Q: What does rev-vdW-DF2 give for CH2CO* → CH2* + CO* on Rh(100)?
A: The C-C distance in the transition state (breaking bond) is 1.76 Å, the magnitude of the transition state's imaginary frequency (rigid slab) is 385 cm-1, the net Bader charge on the adsorbate in the transition state is -0.26 e and the zero-point correction to the forward barrier is -0.06 eV.

Q: What does rev-vdW-DF2 give for CF3C(O)CC(CF3)O* → CC(CF3)O* + CF3CO* on Ir(100)?
A: The C-C distance in the transition state (breaking bond) is 2.11 Å, the magnitude of the transition state's imaginary frequency (rigid slab) is 428 cm-1, the net Bader charge on the adsorbate in the transition state is -1.26 e and the zero-point correction to the forward barrier is -0.07 eV.